Computed values

Calculations on D019 Mn3Ga with r2SCAN, by a search for non-collinear orders yield a net magnetic moment (non-collinear calculation) of 0.00 μB per formula unit.